crystal & symmetry & theory & remark & formation energy [eV per atom] & observed \\
\hline
monoclinic Rh2Ni4In7Sn & Pm & PET-OMat-S (machine-learned potential) & - & -0.10 & - \\
cubic Cd2Gd & Fd-3m & SevenNet-0 (machine-learned potential) & - & -0.28 & - \\
tetragonal silver zinc tin sulfide (Ag2ZnSnS4) & P-42c & DFT (PBEsol) & - & -0.39 & - \\
trigonal VPt2S6 & P-3m1 & OFR2 & doubtful: it includes the strain energy of another functional's geometry & -0.62 & - \\
tetragonal SbGaO2Se & P4mm & PBEsol+D3(BJ) & - & -1.18 & - \\
tetragonal ruthenium(IV) oxide (RuO2) & P42/mnm & vdW-DF & doubtful: it includes the strain energy of another functional's geometry & -1.18 & formation enthalpy -72.8 kcal/mol (298 K) \\
rhombohedral Pb3CdS2Se2 & R-3m & r2SCAN meta-GGA & - & -0.66 & - \\
trigonal RhSBr & P3m1 & r2SCAN+rVV10 & - & -0.70 & - \\
monoclinic BaSbO3 & C2/m & DFT (PBEsol) & - & -2.16 & - \\
orthorhombic Hf2PdN & Cmcm & MACE-MPA-0 (machine-learned potential) & - & -1.25 & - \\
trigonal CsK2Cl3 & P-3m1 & DFT (PBEsol) & - & -2.00 & - \\
tetragonal YUBi2 & P4/mmm & DFT (PBEsol) & - & -0.29 & - \\